Computed values

Q: What does transition-state theory on r2SCAN+rVV10 (no better than guessing on published processes) give for the initial uptake of tricarbonyl(1,3-cyclohexadiene)ruthenium after the inhibitor trimethoxy(propyl)silane (100 Pa; a full layer wherever it stays) on bare Ru(0001) versus methylated amorphous SiO2 (SiOCH model) with 2.8 Si-CH3 per nm² and 1.4 OH per nm² (partial pressure of the precursor: 10 Pa) (remark: this method missed its lab check on sticking probabilities; first steps on ideal surfaces, not a film's selectivity; one patch of a glass that a learned potential made; the limits are for a further step that takes 1 s or no time; the slab may have a lower form; this approach missed its lab check on selectivity; uptake on Ru(0001) is rough)?
A: The lower bound on the base-10 logarithm of the uptake rate on Ru(0001) relative to SiOCH at 150 °C is 0.0, the lower bound on the base-10 logarithm of the uptake rate on Ru(0001) relative to SiOCH at 250 °C is 0.1, the lower bound on the base-10 logarithm of the uptake rate on Ru(0001) relative to SiOCH at 350 °C is 0.2, the upper limit of log10(R_Ru(0001)/R_SiOCH) for uptake at 150 °C is 1.0, the upper limit of log10(R_Ru(0001)/R_SiOCH) for uptake at 250 °C is 2.1 and the upper limit of log10(R_Ru(0001)/R_SiOCH) for uptake at 350 °C is 1.7.